Calculated properties

Within PBE, the Pd(100) surface kept at 365 K and dosed with gold at 0.1 ML/s is found to have an activation barrier for downward interlayer transport of 0.502 eV.
Ag on Ag(100) at +2% strain, at 285 K and 0.1 ML/s was studied in VASP (PBE), where its activation barrier for downward interlayer transport equals 0.600 eV, its base-10 logarithm of the areal density of islands in cm⁻² equals 12.37, its exposed seed fraction at a nominal coverage of 1 ML equals 30.4 % and its fraction of atoms incorporated into the seed layer by exchange equals 0.0 %.